amorphous 4:1:1 indium-gallium-zinc oxide, In atom (bonded to 6 O; to 5 O without the defect; 2.95 Å from the defect) at interstitial H (charge -1; as a hydroxyl; nearest metals Zn at 2.4 Å, In at 2.6 Å, In at 2.7 Å, In at 3.0 Å and In at 3.3 Å) by r²SCAN (remark: such values missed their lab check, which had only other elements; a learned potential made the glass; metals trap two of the electrons, and in HSE06 such forms are almost never as stable as charge +1; includes a lasting rearrangement of the glass) -> ¹¹⁵In nuclear quadrupole coupling constant (C_Q) 282 MHz, quadrupolar asymmetry 0.49
Ge(111)–Cl (one Cl per surface Ge) after uptake of 7.2 O per nm², reaction O(g) → O(surface), 1.25 nm² supercell by HSE06//r2SCAN+rVV10 (remark: r2SCAN+rVV10 missed its lab check on metals; a rebuilt layer, which a real surface needn't reach) -> average reaction energy from zero to this coverage -4.75 eV
amorphous InGaZnO4 of low density (5.24 g/cm³), O atom (neighbours Ga at 1.83 Å (which has 4 O), Zn at 1.92 Å (3 O), Zn at 2.04 Å (4 O)), defect-free, quenched sample 6, 1 eV broadening, energy scale calibrated to ZnO's measured peak by r2SCAN with a full core hole (remark: not checked against measurements; a learned potential made the glass) -> O K-edge XAS peak cross-section (1st of 3 peaks) 1.29 Mb, σ_abs at O K-edge peak 2 of 3 0.56 Mb, maximum cross-section of the 3rd of 3 peaks in the O K-edge absorption spectrum 0.48 Mb
A-type La2O3, boron replacing lanthanum by HSE06 (remark: r2SCAN misplaces the host's 4f levels; the host's gap may be too narrow) -> (0/-) charge transition level above the VBM 4.73 eV, (0/-) charge transition level below the CBM 0.51 eV